DFT results

the reaction CH3CH2CH3* → CH3CH2CH2* + H* on W(110); RPBE//rev-vdW-DF2 (remark: not checked against measurements); energy of reaction with all species adsorbed separately: -0.41 eV
GaN (gallium nitride), Na dopant on a Ga site (Na_Ga), most stable geometry for each charge state; DD-r2SCAN (remark: not checked against measurements); relaxation volume in charge state 0: 8.7 Å³; slope of the defect formation energy versus biaxial strain in the (001) plane (tensile positive) for charge state 0: -170 meV/%; ∂E_form/∂ε for [100] uniaxial loading with free lateral relaxation, tensile strain positive, charge 0: -57 meV/%
B-tantalum pentoxide, Ag dopant on a Ta site (Ag_Ta); r2SCAN with HSE06 band edges (remark: such peaks were too low in GaN); photoluminescence peak energy for radiative recombination of a conduction-band electron with the defect in charge state -2: 1.58 eV
underdense amorphous InGaZnO4 of density 4.75 g/cm³, O atom (bonded to 2 In, 1 Ga and 1 Zn; 3.39 Å from the defect) at an O vacancy (charge 0; the missing O was bonded to 3 In and 1 Ga; nearest metals In at 1.6 Å, In at 2.2 Å, In at 2.5 Å, Ga at 2.6 Å and Zn at 3.4 Å); LAK on r2SCAN geometries (remark: such values missed their lab check; a learned potential made the glass); C_Q(¹⁷O): -3.18 MHz
wurtzite AlN (P63mc), Cl on N's site, charge -1, spin 1/2, about Cs symmetry, nucleus: Al with 3 N at 1.88 to 1.97 Å and 1 Cl at 2.36 Å, 2.94 Å from the atom with the most spin, mean of 2 alike; PBEsol on HSE06 geometries; ²⁷Al quadrupolar coupling constant: 7.64 MHz; spin-up minus spin-down electron count in the atom's Voronoi cell: 0.138 electrons
Si (silicon), substitutional Y dopant (Y_Si), charge 0, spin 1/2, about C1 symmetry, nucleus: Si with 3 Si at 2.30 to 2.34 Å and 1 Y at 2.70 Å, 5.12 Å from the atom with the most spin; HSE06 (remark: sensitive to the k-mesh); spin-up minus spin-down electron count in the atom's Voronoi cell: 0.075 electrons; net s-electron spin within the atom's projector augmented-wave sphere: 0.003 electrons; site-projected net spin of p character (PAW sphere): 0.030 electrons
cyclo[CCCHCHCH]* → CCHCHCHC* on the Al-terminated (110) slab of Al3Ta; rev-vdW-DF2 (remark: this method missed its lab check); barrier height from the adsorbed reactant to the transition state: 0.77 eV
the reaction HCOOH* → HCOO* + H* on Ru(0001) precovered with 1.3 PhEt per nm², 1.59 nm² cell, PhEt: ethylbenzene; optB88-vdW//rev-vdW-DF2 (remark: the same calculation in rev-vdW-DF2 missed its lab check on clean surfaces' barriers; any barrier to entering the layer is left out); Ea,app (from the gas-phase reactant): -0.57 eV
amorphous HfO2 with 6.7 OH/nm², (cyclopentadienyl)tris(dimethylamido)hafnium adsorbed on a full inhibitor layer of acetylacetone (enol) (bound by Hacac + OH* → C5H7O2* + H2O; 3.3 per nm²), less one molecule per cell,, cell footprint 1.19 nm²; HSE06-D3(BJ)//r2SCAN+rVV10 (remark: not checked against measurements; one patch of a glass that a learned potential made); adsorption energy of the intact molecule, negative when bound: -0.80 eV
hydroxylated m-ZrO2(-111) slab carrying 4.5 bridging OH per nm², reaction [C4H11O3P]* + Ru(tmm)(CO)3 → [C4H11O3P]Ru(tmm)(CO)2* + CO (Ru(tmm)(CO)3 = tricarbonyl(trimethylenemethane)ruthenium) at a full inhibitor layer of butylphosphonic acid (bound by BuPO3H2 + OH* → PC4H10O3* + H2O; 4.5 per nm²), less one molecule per cell,, cell footprint 1.33 nm²; HSE06-D3(BJ)//r2SCAN+rVV10 (remark: not checked against measurements; from a constrained structure, not a true saddle; the reference layer relaxed to a lower form); ΔETS (vs. separated reactants): 1.92 eV; ΔE‡ (from the adsorbed state): 2.49 eV
β-Ga2O3 (C2/m) with I on 2.78% of the O sites (1.6×10²¹ cm⁻³), periodic array of neutral dopants, site beside 3 Ga (1 of them tetrahedral), at the undoped r2SCAN lattice, no spin-orbit coupling; TASK on r2SCAN geometries (remark: not checked against measurements; forms that distort the whole host were lower); electron Fermi energy (EF − Ec) from the unperturbed host band structure at the same carrier concentration: 1.279 eV; Fermi-level density of states N(EF) for the same number of electrons in rigid host bands: 2.4e+21 per eV per cm³
gas-phase reaction Fe(dmae)2 → Fe(dmae) + dmae, dmae: 2-dimethylaminoethoxo; a collision-limit estimate on ωB97M(2)//PBE0-D3(BJ) (remark: not checked against measurements; the functionals disagree widely; a ground state's spin is unsure); log10(k∞,max/s⁻¹) at 200 °C: -30.0; log10(k∞,max/s⁻¹) at 300 °C: -21.1; log10(k∞,max/s⁻¹) at 400 °C: -14.8
the gas-phase reaction BH2(NEt2) → BH3 + EtN=CHMe; transition-state theory on ωB97M-V//PBE0-D3(BJ) (remark: not checked against measurements; the saddle lies below the separated products); log10 of the high-pressure-limit rate constant in s⁻¹ at 200 °C: -9.7; log10 of the high-pressure-limit rate constant in s⁻¹ at 300 °C: -5.6; log10 of the high-pressure-limit rate constant in s⁻¹ at 400 °C: -2.7
α-quartz silica (P3221), C-Ge pair (C_Si–Ge_Si), charge +1, spin 1/2, about C1 symmetry, nucleus: O with 1 Si at 1.66 Å, with the most spin; HSE06; ¹⁷O isotropic hyperfine coupling constant: -38.9 MHz; anisotropic ¹⁷O hyperfine coupling constant b (A∥ = a + 2b): -135 MHz; ¹⁷O quadrupolar coupling constant CQ: -15.8 MHz; ηQ: 0.46; spin-up minus spin-down electron count in the atom's Voronoi cell: 0.929 electrons; net s-electron spin within the atom's projector augmented-wave sphere: 0.012 electrons
3.0×10²¹ cm⁻³ Sb-doped SiC (polytype 4H, P63mc, C-site dopant fraction 6.25%), periodic neutral impurity centers of 3m symmetry, hexagonal site with a first shell of 4 Si, pristine r2SCAN lattice vectors, non-SOC calculation; r²SCAN (remark: not checked against measurements; another form is close in energy, and other methods may prefer it; the valence band edge is ill-defined); theoretical mean energy of the lowest majority-spin impurity band in the gap (above the valence band edge): 0.15 eV; theoretical bottom of the lowest majority-spin impurity band in the gap (above the valence band edge): -0.26 eV; theoretical top of the lowest majority-spin impurity band in the gap (above the valence band edge): 0.88 eV; occupied fraction of the lowest majority-spin defect band in the energy gap: 100 %; share on Sb of the lowest majority-spin impurity band in the gap: 34 %; share on Sb's neighbors of the lowest majority-spin impurity band in the gap: 16 %
an adlayer of NH2 on Mo(110), 1.12 nm² cell; r2SCAN+rVV10//rev-vdW-DF2; ΔEf per adsorbate at 10.7 nm^-2 vs. NH3(g) and H2(g), mean: -0.96 eV; ΔEf per adsorbate at 12.5 nm^-2 vs. NH3(g) and H2(g), mean: -0.80 eV; ΔEf per adsorbate at 14.3 nm^-2 vs. NH3(g) and H2(g), mean: -0.61 eV